Computed values

ordered Mg0.25Hg0.5Cd0.25Te (space group I-42m) by r2SCAN => refractive indices for light polarised (across c) 3.003, refractive indices for light polarised (along c) 2.948
B20 AlPd by r2SCAN => nearest neighbours (Pd–Al) 2.56 Å
NaLi2AcBi2 (space group P-3m1) by r2SCAN+rVV10 => mean on site force constant (Na) 32 N/m, mean on site force constant (Li) 34 N/m, mean on site force constant (Ac) 77 N/m, mean on site force constant (Bi) 71 N/m
Na2Ta4O11 (space group R-3c), at 300 K by r2SCAN => lattice thermal conductivity (a) 1.4 W/(m K), lattice thermal conductivity (b) 1.4 W/(m K), lattice thermal conductivity (c) 2.6 W/(m K)
MnMg3Te4 (space group P-4m2) by r2SCAN+rVV10 (remark: without LO-TO splitting) => highest zone-center phonon 291 cm-1
Al2ZnGeN4 (space group I-42m) by r2SCAN => band gap's slope at 300 K -0.45 meV/K, band gap's zero point shift -338 meV, band gap's shift at 300 K -403 meV, band gap's change from 0 to 300 K -65 meV, mean electronic permittivity 4.90
ScLu15O24 (space group C2) by r2SCAN => rms displacement at 298 K (Lu, a) 0.061 Å, rms displacement at 298 K (Lu, b) 0.061 Å, rms displacement at 298 K (Lu, c) 0.060 Å, rms displacement at 298 K (Sc, a) 0.063 Å, rms displacement at 298 K (Sc, b) 0.063 Å, rms displacement at 298 K (Sc, c) 0.063 Å
Ca3UO6 (space group R-3) by r2SCAN (remark: without LO-TO splitting) => highest zone-center phonon 728 cm-1
Rb2Te5 (space group C2/m) by r2SCAN and r2SCAN+rVV10 => highest polar longitudinal frequency 169 cm-1
beta-CuPd by r2SCAN => electron phonon coupling lambda 0.10, three lowest branches share of lambda 72 %, superconducting temperature 0.00 K, superconducting temperature anisotropic 0.00 K, Sommerfeld coefficient with phonon enhancement 3.4 mJ/(K² mol of formula units), states of both spins at Fermi level 0.65 per eV per atom
Ag3PS4 (silver thiophosphate) (space group Pmn2_1) by r2SCAN => strongest Raman line 402 cm-1, strongest Raman line percent of area 42, strongest Raman line efficiency 3100 ×10⁻⁹ per cm per sr, total Raman efficiency 7400 ×10⁻⁹ per cm per sr, mean electronic permittivity 6.43
Mg3Te2Se (space group Cc) by r2SCAN and r2SCAN+rVV10 => static dielectric constant 7
AlInO3 (space group P6_3/mmc) by r2SCAN => electronic permittivity 3.63, ionic permittivity 6.25, refractive index 1.90, birefringence 0.064, reflectance below the gap 0.097, electronic polarisability 6.06 Å³ per formula unit
ZnInMoF6 (space group P312), at 300 K by r2SCAN+U => frequency below which heat is carried (50%) 57 cm-1, frequency below which heat is carried (90%) 201 cm-1
URh2O6 (space group P4_2/mnm), at 300 K by r2SCAN => frequency below which heat is carried in 100 nm grains (50%) 96 cm-1, frequency below which heat is carried in 100 nm grains (90%) 232 cm-1
RuNiZr2Sb2 (space group I-42d) by HSE06 + spin-orbit coupling => undoped Seebeck coefficient (a, 600 K) -135 μV/K, undoped Seebeck coefficient (a, 900 K) -132 μV/K, undoped Seebeck coefficient (c, 600 K) 188 μV/K, undoped Seebeck coefficient (c, 900 K) 102 μV/K
Ni4Zr3Sb2As2 (space group I-42m) by r2SCAN => largest longitudinal e 0.12 C/m², largest longitudinal d 1.0 pC/N, largest shear d 2.3 pC/N, size of hydrostatic d 0.0 pC/N, largest longitudinal g 4.9 mV m/N, largest thickness coupling k2 0.0 %
Cs2Pt (cesium platinide) (space group P6_3/mmc) by r2SCAN (remark: without LO-TO splitting) => highest zone-center phonon 81 cm-1
Li2B10H10 (space group P6422) by r2SCAN (remark: signs depend on the cell's orientation) => piezoelectric stress coefficient (e14) -0.03 C/m²
ZnPdTeO6 (space group P-31c), electrons by r2SCAN + spin-orbit coupling => Seebeck coefficient at 900 K (doping 1e+18 per cm³) -805 μV/K, Seebeck coefficient at 900 K (doping 1e+19 per cm³) -606 μV/K, Seebeck coefficient at 900 K (doping 1e+20 per cm³) -408 μV/K, Seebeck coefficient at 900 K (doping 1e+21 per cm³) -213 μV/K
Cu2ZnGeSe2S2 (space group Pmn21) by r2SCAN => rms displacement at 298 K (S, a) 0.098 Å, rms displacement at 298 K (S, b) 0.094 Å, rms displacement at 298 K (S, c) 0.089 Å
ZnCaBaSb2 (space group Cmc2_1) by r2SCAN+rVV10 => polar well depth upper bound 35.5 meV/atom, non-polar reference's energy above the crystal 35.5 meV/atom
Al3Ba3P5 (space group R-3c) by r2SCAN and r2SCAN+rVV10 => highest polar longitudinal frequency 464 cm-1
HgAl2S4 (space group Fd-3m), at 300 K by r2SCAN => median free path (heat carriers) 12 nm, median speed (heat carriers) 2.5 km/s, median lifetime (heat carriers) 6.3 ps